Simulation summary

Within HSE06 + spin-orbit coupling, InAgP2Se6 (P-31c) is found to have a undoped carriers of each sign (900 K) of 1.2e+16 per cm³.

Within DFT-r2SCAN, Sr4N2S (Cmcm) (at 300 K) is found to have a lattice thermal conductivity within one 100 nm grain (a) of 2.4 W/(m K), a lattice thermal conductivity within one 100 nm grain (b) of 1.3 W/(m K) and a lattice thermal conductivity within one 100 nm grain (c) of 1.6 W/(m K).

B20 GaPt was studied in DFT-r2SCAN, where its phonon energy below which half of the resistivity at 77 K lies equals 9.5 meV.

Within DFT-r2SCAN, SnSe2O6 (Pa-3) is found to have a mean phonon frequency (Sn) of 207 cm-1, a mean phonon frequency (Se) of 250 cm-1 and a mean phonon frequency (O) of 446 cm-1.

Gd3Bi5O12 (I-43m) was studied in DFT-r2SCAN, where its mean on site force constant (Gd) equals 193 N/m, its mean on site force constant (Bi) equals 276 N/m and its mean on site force constant (O) equals 161 N/m.

Within DFT-r2SCAN, BaHCl (P4/nmm) (at 300 K) is found to have a lattice thermal conductivity (a) of 4.1 W/(m K), a lattice thermal conductivity (b) of 4.1 W/(m K) and a lattice thermal conductivity (c) of 2.5 W/(m K).

Within r²SCAN + spin-orbit coupling, β-Ag2Te (P21/c) (remark: The undoped crystal's own electrons and holes change the coefficient by 10 μV/K or more up to 10²⁰ per cm³ at 300 K, up to 10²⁰ at 600 K and up to 10²⁰ at 900 K, and the second set's often at heavier doping and lower temperature too. Those values hang on the overlap, and on giving electrons and holes the same relaxation time. r2SCAN can close a real gap. HSE06 gives these bands a gap of 0.03 eV) is found to have a undoped conductivity over relaxation time (best conducting, 300 K) of 5.4 ×10¹⁸ per Ω m s, a undoped conductivity over relaxation time (best conducting, 600 K) of 9.3 ×10¹⁸ per Ω m s, a undoped conductivity over relaxation time (best conducting, 900 K) of 14 ×10¹⁸ per Ω m s, a undoped conductivity over relaxation time (second, 300 K) of 2.2 ×10¹⁸ per Ω m s, a undoped conductivity over relaxation time (second, 600 K) of 4.7 ×10¹⁸ per Ω m s and a undoped conductivity over relaxation time (second, 900 K) of 7.6 ×10¹⁸ per Ω m s.

Free carriers (electrons) in 2H beta-GaSe was studied in HSE06 + spin-orbit coupling, where its highest power factor over relaxation time (300 K) equals 28 ×10¹⁰ W/(m K² s), its highest power factor over relaxation time (600 K) equals 66 ×10¹⁰ W/(m K² s) and its highest power factor over relaxation time (900 K) equals 110 ×10¹⁰ W/(m K² s).

ordered Ba0.5Sr1.5Ge (Pmc21) was studied in DFT-r2SCAN, where its highest polar longitudinal frequency equals 166 cm-1.

MnSr2O3F (P4/nmm) (for T = 300 K) was studied in r²SCAN+U, where its median speed (heat carriers along the best direction) equals 2.4 km/s and its median lifetime (heat carriers along the best direction) equals 1.8 ps.

Within DFT-r2SCAN, HfCu2Se3 (C2/m) is found to have an electronic permittivity of 9.62, an ionic permittivity of 5.00, a refractive index of 3.10, a birefringence of 0.399, a reflectance below the gap of 0.263 and an electronic polarisability of 22.2 Å³ per formula unit.

Within r²SCAN + spin-orbit coupling, free carriers (electrons) in ordered Cd0.25Zn0.75Se (P-43m) is found to have a Seebeck coefficient at 900 K (doping 1e+18 per cm³) of -372 μV/K, a Seebeck coefficient at 900 K (doping 1e+19 per cm³) of -187 μV/K and a Seebeck coefficient at 900 K (doping 1e+20 per cm³) of -64 μV/K.

P-type carriers in ScBiO3 (Pnma) was studied in HSE06 + spin-orbit coupling, where its Seebeck coefficient at 900 K (doping 1e+18 per cm³) equals 803 μV/K, its Seebeck coefficient at 900 K (doping 1e+19 per cm³) equals 605 μV/K, its Seebeck coefficient at 900 K (doping 1e+20 per cm³) equals 407 μV/K and its Seebeck coefficient at 900 K (doping 1e+21 per cm³) equals 209 μV/K.

Within r²SCAN+rVV10, PtMn2Se6 (C2/m) is found to have a rms displacement along one axis at 298 K (Mn) of 0.095 Å, a rms displacement along one axis at 298 K (Pt) of 0.083 Å and a rms displacement along one axis at 298 K (Se) of 0.097 Å.

Within r²SCAN + spin-orbit coupling, p-type carriers in SnAu2CaS4 (I222) is found to have a Seebeck coefficient at 600 K (doping 1e+18 per cm³) of 551 μV/K, a Seebeck coefficient at 600 K (doping 1e+19 per cm³) of 354 μV/K, a Seebeck coefficient at 600 K (doping 1e+20 per cm³) of 168 μV/K and a Seebeck coefficient at 600 K (doping 1e+21 per cm³) of 54 μV/K.

Electrons in HoOF (R-3m) was studied in r²SCAN + spin-orbit coupling, where its Seebeck coefficient at 900 K (doping 1e+18 per cm³) equals -757 μV/K, its Seebeck coefficient at 900 K (doping 1e+19 per cm³) equals -558 μV/K, its Seebeck coefficient at 900 K (doping 1e+20 per cm³) equals -360 μV/K and its Seebeck coefficient at 900 K (doping 1e+21 per cm³) equals -163 μV/K.

Within r²SCAN + spin-orbit coupling, holes in CdBeSe2 (Pna21) is found to have a Seebeck coefficient at 300 K (doping 1e+18 per cm³) of 469 μV/K, a Seebeck coefficient at 300 K (doping 1e+19 per cm³) of 280 μV/K, a Seebeck coefficient at 300 K (doping 1e+20 per cm³) of 134 μV/K and a Seebeck coefficient at 300 K (doping 1e+21 per cm³) of 40 μV/K.

Rh3YSi2 (P6/mmm) was studied in r²SCAN + spin-orbit coupling (remark: The undoped crystal's own electrons and holes change the coefficient by 10 μV/K or more up to 10²¹ per cm³ at 300 K, up to 10²¹ at 600 K and up to 10²¹ at 900 K, and the second set's often at heavier doping and lower temperature too. Those values, of which some even have their sign reversed, hang on the overlap, and on giving electrons and holes the same relaxation time. HSE06 gives these bands no gap), where its undoped Seebeck coefficient (a, 300 K) equals -7 μV/K, its undoped Seebeck coefficient (a, 600 K) equals -14 μV/K, its undoped Seebeck coefficient (a, 900 K) equals -21 μV/K, its undoped Seebeck coefficient (c, 300 K) equals -2 μV/K, its undoped Seebeck coefficient (c, 600 K) equals -3 μV/K and its undoped Seebeck coefficient (c, 900 K) equals -3 μV/K.

C14H12CdN8S2 (P-1) was studied in r²SCAN+rVV10, where its mean on site force constant (Cd) equals 102 N/m, its mean on site force constant (C) equals 799 N/m, its mean on site force constant (N) equals 609 N/m, its mean on site force constant (H) equals 226 N/m and its mean on site force constant (S) equals 219 N/m.

Within r²SCAN + spin-orbit coupling, ZrTe5 (Cm) (remark: The undoped crystal's own electrons and holes change the coefficient by 10 μV/K or more up to 10¹⁸ per cm³ at 300 K, up to 10¹⁹ at 600 K and up to 10²⁰ at 900 K, and the second set's often at heavier doping and lower temperature too. Those values hang on the gap, and on giving electrons and holes the same relaxation time. r2SCAN usually makes a gap too narrow. HSE06 gives these bands a gap of 0.29 eV) is found to have a undoped carriers of each sign (300 K) of 1.7e+17 per cm³, a undoped carriers of each sign (600 K) of 5.3e+18 per cm³ and a undoped carriers of each sign (900 K) of 2.5e+19 per cm³.

SrAlSiH (P3m1) (at 600 K) was studied in DFT-r2SCAN, where its median free path (heat carriers) equals 14 nm, its median speed (heat carriers) equals 3.0 km/s and its median lifetime (heat carriers) equals 5.2 ps.

Within DFT-r2SCAN, LiBa4CuO4(CO3)2 (I-42m) is found to have a volume of 14.1 Å³/atom.

Within HSE06 + spin-orbit coupling, p-type carriers in TaTe4 (P4/mcc) is found to have a Seebeck coefficient at 900 K (doping 1e+18 per cm³) of -11 μV/K, a Seebeck coefficient at 900 K (doping 1e+19 per cm³) of -11 μV/K, a Seebeck coefficient at 900 K (doping 1e+20 per cm³) of -11 μV/K and a Seebeck coefficient at 900 K (doping 1e+21 per cm³) of -13 μV/K.

Within HSE06 + spin-orbit coupling, p-type carriers in orthorhombic perovskite InBiO3 (Pna21) is found to have a Seebeck coefficient at 600 K (doping 1e+18 per cm³) of 819 μV/K, a Seebeck coefficient at 600 K (doping 1e+19 per cm³) of 620 μV/K, a Seebeck coefficient at 600 K (doping 1e+20 per cm³) of 422 μV/K and a Seebeck coefficient at 600 K (doping 1e+21 per cm³) of 223 μV/K.